First-principles data

formula & space group & system & theory & remark & result \\
\hline
a 4-atom Ag cluster on Cu(111) & - & lowest flat-lying form & r2SCAN+rVV10 & - & shortest Ag-Ag bond length in the cluster 2.80 Å; nearest-neighbour distance to surface Cu 2.53 Å; Q_Bader of the cluster -0.06 e; sum of the Hirshfeld spin moments of the cluster atoms 0.0 Bohr magnetons; cluster–substrate binding energy excluding the relaxation of the detached cluster (positive = bound) 6.68 eV \\
amorphous indium gallium oxide (In:Ga = 1:1 in atomic ratio) with interstitial oxygen & - & site of a peroxide dumbbell at defect charge 0, one O lying 1.90 Å from Ga and 2.18 and 2.53 Å from two In, its partner 2.13 and 2.43 Å from two In & HSE06 & a learned potential made the glass; not checked against measurements, and a related check on crystals missed; a single hole may be bound too weakly; one site in one model & effective correlation energy U_eff -0.44 eV \\
palladium film strained to the in-plane lattice constant of bare TiC(100) & - & - & r2SCAN+rVV10 & this method missed its lab check on wetting; this method wrongly makes the bulk metal magnetic & per-atom energy of deposited monolayer 1 relative to the unstrained bulk metal (negative if the film wets the substrate) 0.22 eV; formation energy per atom of monolayer 2 relative to the unstrained bulk metal 0.08 eV; formation energy per atom of monolayer 3 relative to the unstrained bulk metal 0.01 eV; Δγ for the first monolayer, bulk-metal reference 0.38 J m-2 \\
H interstitial close to the Si(001)/Si3N4 interface & - & 1.0 Å into the Si from interface 1, bonded to 1 N at charge +1, bonded to 1 Si at charge -1 & HSE06 & one site in one model; a metastable level; this method missed its lab check; includes rebonding & ΔQ (0/-1) 7.4 amu^½ Å \\
δ-TiN & - & diffusion of Ti-site Ag via Ti vacancies, path: the lowest for long-range travel & PBEsol & a rival form or path lies close; not checked against measurements & migration volume (positive if pressure raises the barrier) 5.4 Å3; strain derivative of the migration barrier for biaxial strain in the (001) plane (tensile positive), minimum over orientations -184 meV/%; highest slope of migration energy vs. tensile biaxial strain in the (001) plane among hop orientations -152 meV/%; minimum strain derivative of the migration barrier over orientations, uniaxial stress along [100] (tensile strain positive) -77 meV/%; (∂Em/∂ε)_max over orientations, uniaxial stress along [100], tension positive -50 meV/% \\
LuPd2Ge & Pnma & r2SCAN structure, axes c < b < a & r2SCAN + Boltzmann transport with a constant relaxation time & this method missed its lab check on Hall coefficients for a constant mean free path & ordinary Hall effect (OHE) coefficient in a weak a-axis magnetic field at 295 K (negative for electrons) -11.6 ×10⁻¹⁰ m³/C; ordinary RH at 295 K (H ∥ b, low-field limit, negative if electron-like) -4.84 ×10⁻¹⁰ m³/C; ordinary part of the weak-field Hall coefficient at 295 K for H//c (RH < 0 if electron-like) -7.60 ×10⁻¹⁰ m³/C; ordinary RH at 295 K (low-field limit, directional average, negative if electron-like) -8.00 ×10⁻¹⁰ m³/C \\
gas-phase ion-pair formation e⁻ + GeCl3(NEt2) → GeCl3⁻ + NEt2⁺ (rearranged) + e⁻ & - & - & B2GP-PLYP-D3(BJ)//ωB97X-D3(BJ) & not checked against measurements & thermochemical threshold at 0 K 4.41 eV \\
In-Zn-O in the amorphous phase (In:Zn at. ratio 1:5) & - & O atom (bonded to 1 In and 3 Zn; 3.35 Å from the defect) at interstitial H (charge -1; as a hydroxyl; nearest metals In at 2.3 Å, Zn at 2.4 Å, Zn at 2.5 Å, Zn at 2.5 Å and Zn at 2.6 Å) & LAK on r2SCAN geometries & such values missed their lab check; a learned potential made the glass; metals trap two of the electrons, and in HSE06 such forms are almost never as stable as charge +1 & electric quadrupole coupling constant C_Q of the O-17 nucleus 5.26 MHz \\